Calculated properties

We ran PBE on rhombohedral LaYCr2O6 (space group No. 146) and found that its net spin moment is 0.00 μB per atom.